Computed values

amorphous InGaZnO4, O atom (bonded to 1 In, 1 Ga and 1 Zn; 2.93 Å from the defect) at an O vacancy (charge 0; the missing O was bonded to 1 In, 2 Ga and 1 Zn; nearest metals In at 1.6 Å, Zn at 2.0 Å, Ga at 2.3 Å, Ga at 2.5 Å and Ga at 2.8 Å) by r²SCAN (remark: not checked against measurements; a learned potential made the glass; with the core hole its sign may differ) → ΔEB(O 1s, initial state) with respect to the pristine-film O average -0.22 eV, initial-state O 1s core-level binding energy shift relative to the same atom in the defect-free structure 0.06 eV